First-principles data

* an O vacancy with added Cl near the interface of HfO2 on Si(001), 0.3 Å into the amorphous HfO2 from interface 1, the upper (001) face of Si against HfO2: HISS (remark: one site in one model; the defect moves or rebonds away from this site; a nearby site is lower; includes a wider rearrangement of the stack; not checked against measurements) passivation energy relative to Cl2 molecules (negative if exothermic) with the Fermi level at Si midgap -2.69 eV, energy of the passivation reaction consuming HCl and liberating 1/2 H2, for a Fermi level in the middle of the Si gap (negative values exothermic) -1.67 eV